| formula | space group | case | observed | theory | mobility of electrons along the normal to the strained plane at T = 300 K [cm²/Vs] | hole mobility at 300 K averaged over x, y and z [cm²/Vs] | μp (∥ strained plane, avg., 300 K) [cm²/Vs] | out-of-plane hole mobility at 300 K (normal to the strain plane) [cm²/Vs] |
|---|---|---|---|---|---|---|---|---|
| WSSe | R3m | +0.5% biaxial strain in the (0001) plane | - | PBEsol on HSE06 bands + spin-orbit coupling | 479.7 | 428.6 | 522.1 | 241.6 |
| AlAsB2P2 | I-4m2 | under biaxial strain of +2% in the (001) plane | - | PBEsol on HSE06 bands + spin-orbit coupling | 22.12 | 899.6 | 927.1 | 844.5 |
| 2H-tungsten(IV) selenide | P63/mmc | under biaxial strain of +0.75% in the (0001) plane | WSe2 (P63/mmc): hole mobility 200 cm²/(V s) (single crystal, 1e+17 carriers per cm³, p-type, as-grown); unstrained WSe2 (P63/mmc): electron mobility 100 cm²/(V s) | PBEsol on HSE06 bands + spin-orbit coupling | 143.5 | 537.3 | 622.9 | 366.2 |
| chalcopyrite BeSiN2 | I-42d | -0.75% biaxial strain in the (100) plane | - | PBEsol on HSE06 bands + spin-orbit coupling | 1729 | 90.69 | 97.99 | 76.09 |